{"compound": "Zr3Fe2Au", "space_group": "P4/mmm", "method": "EAM (force field)", "c44 [GPa]": 63.09, "ν_H": 0.366, "longitudinal wave velocity of the polycrystalline aggregate [km s⁻¹]": 4.544, "transverse acoustic velocity v_T in polycrystalline form [km s⁻¹]": 2.092, "Debye temperature derived from elastic moduli [K]": 269.8}
{"compound": "W2C", "space_group": "P-31m", "system": "+1% biaxial strain in the (11-20) plane", "method": "DFT-PBEsol", "optical reflectivity at a wavelength of 589 nm [%]": 48.35, "optical constant n at 589 nm": 3.315, "optical extinction coefficient at a wavelength of 589 nm": 2.656, "optical constant n at 193 nm": 2.228, "optical extinction coefficient at a wavelength of 193 nm": 2.118}